DFT results

formula, symmetry, case, method, remark, result
"a-InGaZnO4 (low density, 5.53 g/cc)", -, "Zn atom (bonded to 4 O at 1.85 to 2.06 Å), non-defective cell, melt-quench realization 7", LAK on r²SCAN geometries, such values missed their lab check; a learned potential made the glass, quadrupole coupling C_Q of ⁶⁷Zn -26.1 MHz
hexagonal Bi3CuZr5, "P6_3/mcm, #193", r2SCAN-optimized geometry, r²SCAN + Boltzmann transport with a constant mean free path, "this method missed its lab check; the bands' parts of the mean Hall coefficient nearly cancel, so unequal scattering could change even its sign; so anisotropic that a polycrystal's value can lie far from the mean", apparent carrier density from the size of the mean Hall coefficient at 295 K 5.75 ×10²² cm⁻³; Hall mobility at 295 K per nm of mean free path 0.447 cm²/(V s)
Cu adatom on free-standing 1T-phase PtSe2 monolayer with a single Pt monovacancy, -, -, HSE06+rVV10 on r²SCAN+rVV10 geometries, the same calculation in r2SCAN+rVV10 missed its lab check; a much deeper state that heals the lattice may be missing; a lower state that displaces an atom of the sheet isn't counted, "binding energy (at its deepest site, against the free atom, positive if bound) 3.12 eV; energy relative to an adatom on the pristine sheet (at its deepest site) -1.40 eV"
cubic AlRu, "Pm-3m, #221", "vacancy-mediated migration of silver, substituting for Al, as a complex with a vacant Al site", optB86b-vdW on r²SCAN geometries, "not checked against measurements; a structure wasn't relaxed in its final electronic state; a lower, disordered structure isn't counted; an upper bound; activation energies built on it missed their lab check", migration barrier (in all three dimensions) 3.37 eV; top of the highest hop in which the guest moves (above the lowest guest-vacancy pair) 0.80 eV
silicon (100)-(2×1) with a single bromine on each dimer atom, -, "etch step (*Si)2SiBr2 → the surface without it + SiBr2(g) (SiBr2 leaving; once the site has reacted with 1 HBr), simulation cell with a 1.18 nm² cross-section parallel to the surface", transition-state theory on RPBE//r²SCAN+rVV10, r2SCAN+rVV10 missed its lab check on barriers; includes the strain of a crowded layer; the products lie above the transition state, log10 of the rate constant of crossing the barrier in s⁻¹ (25 °C) -6.0; log10 of the rate constant of crossing the barrier in s⁻¹ (250 °C) 2.6; log10 of the rate constant of crossing the barrier in s⁻¹ (600 °C) 7.2
bare Mo(110) surface, -, "W atom (in F4W; bonded to 4 F, and to Mo of the surface) of the adsorbed product of the step WF5* → WF4* + F* (earlier: WF6 dissociates at its bond to F), at a coverage of 0.89/nm²", r²SCAN+rVV10, the product may have lower forms, shortest bond length W-F 1.85 Å; longest bond length W-F 1.99 Å; bond length W-Mo (to the surface) 2.49 Å; height above the adsorbate-free surface's top heavy atom 2.1 Å
hexagonal TaSi2, "P6_222, #180", "Co solute, chemical potentials bounded by the elemental phases or spontaneous vacancy formation, competing compounds not considered", RPBE on r²SCAN geometries, not checked against measurements, "equilibrium activation energy of diffusion as an interstitial, from its most stable site (Ta-rich) 3.50 eV; equilibrium activation energy of diffusion as an interstitial, from its most stable site (Si-rich) 3.11 eV"
monoclinic WO3, "P2_1/c, #14", chlorine at an interstitial site, HSE, a lower state may be missing; a further charge may be stable; this method missed its lab check, highest stable charge 3 e; lowest stable charge -1 e
unsupported 3-cation-layer ZrO2 (011) slab cleaved from the centrosymmetric orthorhombic Pbcn phase, -, "indexed with a = 5.0 Å, b = 5.6 Å, c = 5.2 Å, no adsorbates", r²SCAN+rVV10, "not checked against measurements; the Pbcn crystal isn't quite a minimum; the film left that phase as it relaxed, and what it became depends on the search", "effective coordination number in cation layer 1 (counted from the surface, mean of both faces) 4.5; effective coordination number in cation layer 2 (counted from the surface, mean of both faces) 5.5"
Rh(CO) on Rh(111) with 9.9 preadsorbed AlCl per nm², -, 1.01 nm² of surface per periodic cell, rev-vdW-DF2, "the surface itself rearranges; the layer rearranges into a higher form than its reference, and a lower one may exist", net Bader charge on the adsorbate -1.24 e; work function change on adsorption 0.90 eV; highest harmonic wavenumber of the adsorbate 1995 cm-1
Pt5TlAs, P4/mmm, r2SCAN structure, HSE, -, ballistic conductance per area (across the (001) plane) 0.194 ×10¹⁵ S/m²; ballistic conductance per area (across the (100) plane) 0.143 ×10¹⁵ S/m²; ballistic conductance per area (across the (110) plane) 0.148 ×10¹⁵ S/m²; ballistic conductance per area (across the (101) plane) 0.157 ×10¹⁵ S/m²; ballistic conductance per area (across the (111) plane) 0.154 ×10¹⁵ S/m²
3C-SiC, "F-43m, #216", "tungsten substitutional on carbon, q = +4, W relaxed into a vacancy–W_i-like complex, phonon–electron scattering omitted, n_def = 1 × 10^20 cm^-3", HSE06 (partly with r²SCAN force constants) + T-matrix and Boltzmann transport, the same calculation in r2SCAN missed its lab check on dopants that give free carriers; the defect's scattering is probably a little low; may not be converged in the phonon mesh, lattice thermal conductivity at 300 K (with only the defect's force-constant change) 154 W/(m K)
protolytic equilibrium [Zr(OH)4(H2O)2] ⇌ [Zr(OH)5(H2O)]⁻ + H⁺ in aqueous medium, -, -, LC-ωPBE-D3(BJ)/SMD//B3LYP-D4 with no outer waters and a literature proton hydration energy, the same calculation in ωB97M-V/SMD missed its lab check; the method's mean absolute error on like measurements is 4.1 log units, pKa at 25 °C 11.8
bare Ir(111) surface, -, "Mo atom (in F5Mo; bonded to 5 F, and to Ir of the surface) of the adsorbed product of the step MoF6 → MoF5* + F*, at a coverage of 0.98/nm²", r²SCAN+rVV10, the product may have lower forms, shortest bond length Mo-F 1.84 Å; longest bond length Mo-F 2.16 Å; bond length Mo-Ir (to the surface) 2.32 Å; height above the adsorbate-free surface's top heavy atom 2.5 Å
amorphous SiO2 on amorphous InGaZnO4 (model 2), -, "O atom (bonded to 1 Si at 1.63 Å, 1 Zn at 1.91 Å and 1 In at 2.18 Å; 0.9 Å into the amorphous InGaZnO4 from the interface) in a stack", HSE, one small model of the interface, intrinsic-atomic-orbital (IAO) charge of O (ground state) -1.02 e
parallel bilayer of WSi2N4 on MoSi2N4 in AbBcBbA CaAbAaC stacking, -, "bottom-up stacking notation, uppercase anions, strained into a commensurate 1×1 cell", HSE06 on r²SCAN+rVV10 geometries, not checked against measurements, valence band maximum relative to the vacuum above (at Γ) -5.566 eV; share of the valence band maximum on layer 1 from the bottom 1 %; share of the valence band maximum on layer 2 from the bottom 99 %; conduction band minimum relative to the vacuum above (at K) -3.629 eV; share of the conduction band minimum on layer 1 from the bottom 100 %; share of the conduction band minimum on layer 2 from the bottom 0.00 %
initially bare a-HfO2 after replacement of 0.8 O/nm² with Br (2 Br per O replaced), -, "reaction O(surface) + Br2(g) → 2 Br(surface) + 1/2 O2(g), simulation cell with a 1.20 nm² cross-section parallel to the surface", rev-vdW-DF2//r²SCAN+rVV10, not checked against measurements; one patch of a glass that a learned potential made, mean reaction energy (from zero up to this coverage) -0.96 eV
B19 PtMo, -, "single-crystalline, (011) top surface, in-plane current with I ⟂ [100], specularity parameter p = 0 at all surfaces", r²SCAN + a Boltzmann size-effect model, not checked against measurements; its bulk resistivity comes from a calculation that missed its lab check, square-wire resistivity at 295 K (5 nm wide) 66.0 μΩ cm; square-wire resistivity at 295 K (10 nm wide) 46.9 μΩ cm; square-wire resistivity at 295 K (20 nm wide) 37.2 μΩ cm
an isolated pair of neutral He and S atoms, -, "lowest electronic state found, head-on collision, by centre-of-mass energy", scalar-relativistic Hartree-Fock, not checked against measurements, distance of closest approach (at 1 eV) 1.892 Å; distance of closest approach (at 3 eV) 1.389 Å; distance of closest approach (at 10 eV) 0.952 Å; distance of closest approach (at 30 eV) 0.738 Å; distance of closest approach (at 100 eV) 0.526 Å; distance of closest approach (at 300 eV) 0.3408 Å
"ZrO2:B (Pca2₁, 6.25% cation-site substitution, 1.56% of O sites vacant for charge balance)", -, "stress-free, one Zr30B2O63 SQS, monodomain, 1 = long axis, 3 = polarization direction with fluorite as the nonpolar reference", r²SCAN+rVV10, not checked against measurements, piezoelectric constant e33 -0.68 C/m²; piezoelectric constant e31 -0.98 C/m²; piezoelectric constant e32 -1.39 C/m²; piezoelectric constant e15 -0.15 C/m²; piezoelectric constant e24 0.65 C/m²
"free-standing Hf0.5Zr0.5O2 slab (parent phase: monoclinic P21/c, orientation: (-111), cation layers: 6)", -, "Hf and Zr ordered on alternate planes, bare 2×1 slab", one-shot HSE06 on r²SCAN+rVV10 orbitals and geometries, not checked against measurements; the k-mesh can miss a band edge, ionisation energy (mean of both faces) 7.58 eV; electron affinity (mean of both faces) 2.44 eV; calculated band gap (counting any surface states) 5.14 eV
amorphous HfSi, -, melt-quenched, r²SCAN on PBEsol geometries, a learned potential made the glass, density of states at the Fermi level 0.46 states/(eV atom); energy above the Pnma crystal 0.356 eV/atom
CdSe, F-43m, "twin lamella three spacings thick on (111), both faces together", r²SCAN, not checked against measurements, fault energy -1.2 mJ/m²; fault energy before relaxation -1.1 mJ/m²
Si2H6* → SiH3SiH2* + H* on the Si-terminated (10-11) surface of hexagonal MoSi2, -, -, rev-vdW-DF2, the saddle is mainly another motion than the bond's breaking, Si-H distance in the transition state (breaking bond) 1.52 Å; magnitude of the transition state's imaginary frequency (rigid slab) 63 cm-1; net Bader charge on the adsorbate in the transition state -0.03 e; zero-point correction to the forward barrier -0.01 eV
pristine Ru(0001), -, "tetrakis(tert-butoxo)hafnium adsorbed on a full inhibitor layer of butanethiol (bound by BuSH → C4H9S* + ½ H2; 5.7 per nm²), cell footprint 1.57 nm²", transition-state theory on optB88-vdW//r²SCAN+rVV10, not checked against measurements; with estimated vibrations, log10 of the rate constant of molecular desorption in s⁻¹ (150 °C) 9.3; log10 of the rate constant of molecular desorption in s⁻¹ (250 °C) 11.5; log10 of the rate constant of molecular desorption in s⁻¹ (350 °C) 13.0
surface decomposition of AlClI2* to AlI2* + Cl* on the Al termination of Al3Ta(110), -, -, RPBE//rev-vdW-DF2, no saddle was found on the path, energy of the proposed path's top above the adsorbed reactant 0.30 eV; energy of the proposed path's top relative to the gas-phase reactant -1.26 eV
"Ga-site-doped GaN (P63mc, [Si]/([Si]+[Ga]) = 6.25%, N_Si = 2.7×10²¹ cm⁻³)", -, "periodically repeated neutral dopants, lattice constants fixed at the undoped r2SCAN values, no SOC", LAK on r²SCAN geometries, not checked against measurements, number of free electrons per dopant 1
rutile-structured TiO2 with Ti-site Sn substitution (1 in 8 f.u.), -, "film orientation (110), coherent with SnO2 substrate, space group Cm (No. 8), ideal rutile basis with a ≤ b, single domain, temperature 0 K, constant strain", DFT-LDA, "the same calculation in r2SCAN+rVV10 missed its lab check; the cell is polar, so this may be a frozen ferroelectric's response; undoped rutile TiO2 comes out much too soft", mean static permittivity 74.8; static permittivity normal to the film 79.6; static permittivity along a 67.8; static permittivity along b 67.8; static permittivity along c 88.8
amorphous oxide with a metal composition of In:Ga:Zn = 1:3:2, -, "Ga atom (bonded to 4 O; 3.34 Å from the defect) at interstitial H (charge +1; as a hydroxyl; nearest metals Zn at 2.4 Å, Ga at 2.4 Å, In at 2.7 Å, Zn at 3.1 Å and In at 3.1 Å)", r²SCAN, "not checked against measurements; a learned potential made the glass; without the cell's charged background, about 0.2 eV higher per unit of positive charge; with the core hole its sign may differ", initial-state Ga 1s binding-energy shift (relative to its element's mean in the defect-free film) -0.12 eV; initial-state Ga 1s binding-energy shift (relative to the same atom without the defect) 0.01 eV
amorphous oxide with a metal composition of In:Ga:Zn = 5:1:3, -, "O atom (neighbours Zn at 1.88 Å (which has 4 O), Ga at 1.90 Å (4 O), Zn at 1.96 Å (4 O), Zn at 2.04 Å (4 O)), quenched sample no. 2, free of defects, convolved with a 1 eV broadening function, energies calibrated on the observed peak of ZnO", LAK with a full core hole on r²SCAN geometries, not checked against measurements; a learned potential made the glass, peak cross-section of the O K-edge absorption (1st of 3 peaks) 1.28 Mb; peak cross-section of the O K-edge absorption (2nd of 3 peaks) 0.47 Mb; peak cross-section of the O K-edge absorption (3rd of 3 peaks) 0.38 Mb
gas-phase dissociative electron attachment e⁻ + SiMe3Cl → SiMe3⁻ + Cl, -, -, B2GP-PLYP-D3(BJ)//ωB97X-D3(BJ), not checked against measurements, thermochemical threshold energy at 0 K 4.22 eV
intermediate in the aqueous cleavage of the Si-F bond of SiH3-F by acid hydrolysis with H3O⁺, -, "3 further explicit waters, etchant at 1 mol/L, associative path; at this point: adduct", ωB97M-V/SMD//B3LYP-D4, -, Si-F Wiberg bond order (bond to the leaving group) 0.52; intrinsic atomic orbital charge on the central Si 1.07 e; intrinsic atomic orbital charge on the leaving F -0.65 e; Si-O Wiberg bond order (new bond) 0.23